Au2In (space group Fd-3m)
functional: DFT (r2SCAN)
ΔE<sub>f</sub>: -0.05 eV atom⁻¹

BaSrPt2Ga2 (space group P-3m1)
functional: hybrid DFT (HSE06)
ΔE<sub>f</sub>: -0.84 eV atom⁻¹

tetragonal InAgSe<sub>2</sub>
functional: PBEsol+D3(BJ)
ΔE<sub>f</sub>: -0.29 eV atom⁻¹
observed: formation enthalpy -241.8 kJ/mol

monoclinic Cd<sub>3</sub>PbSe<sub>2</sub>Te<sub>2</sub> (space group Cm)
functional: DFT (LDA)
ΔE<sub>f</sub>: -0.36 eV atom⁻¹